Simulation summary

bare monoclinic HfO2(001), F atom (bonded to 2 Hf of the surface; F-surface Hf 2.08 to 2.16 Å) of reacted hexafluorobutadiene (split into C4F4 (on Hf and O) and 2 × F (on Hf)), coverage 0.95 per nm² by PBEsol ΔSCF on r2SCAN+rVV10 geometries (remark: not checked against measurements; the surface is metastable, as it has a lower form; other products may be lower) -> core-level F 1s binding-energy shift (relative to F bonded to C in gaseous C4F6, F-C 1.31 Å) -4.49 eV